crystal & space group & case & observed & theory & remark & result \\
\hline
V2WRu intermetallic & Fm-3m & at 3 GPa & - & DFT-r2SCAN & without LO-TO splitting & highest optical phonon frequency at Γ 278 1/cm \\
LaSAt & C2/m & - & - & HSE06+D3(BJ) & - & calculated band gap 3.02 eV \\
TiO2 (titanium oxide) & C2/m & on the lattice of HfO2 & unstrained TiO2 (rutile, P42/mnm): highest zone-centre phonon = 24.78 THz (B2g mode, Raman scattering) & PET-OMat-S (machine-learned potential) & without LO-TO splitting & highest optical phonon frequency at Γ 650 1/cm \\
TaNb2Au6 intermetallic & R-3m & - & - & r2SCAN+SOC & - & volume 17.1 Å³ per atom \\